LiAg3Br4 (space group C2/m, no. 12) by PET-MAD-S 1.6 (machine-learned potential) → ΔH_f -0.87 eV/atom
LuScY2O6 (space group Cm, no. 8) by MACE-MPA-0 (machine-learned potential) → ΔH_f -3.63 eV/atom
ScInAl2O6 (space group R3, no. 146) by LAK (remark: doubtful: it includes the strain energy of another functional's geometry) → ΔH_f -3.07 eV/atom
potassium fluoride (KF) (space group Fm-3m, no. 225) by DFT-LDA (remark: doubtful: it includes the strain energy of another functional's geometry) → ΔH_f -2.90 eV/atom; vs experimental value: formation enthalpy -567.3 kJ/mol (298 K)